Simulation summary

## 2H-MoS2, Te substitutional on S (Te_S)
r²SCAN+rVV10 results
tellurium Bader net charge at a total defect charge of 0: -0.05 e

## zinc-blende InSb in F-43m, Te substitutional on Sb (Te_Sb)
r²SCAN+rVV10 results
tellurium Bader net charge at a total defect charge of +1: -0.65 e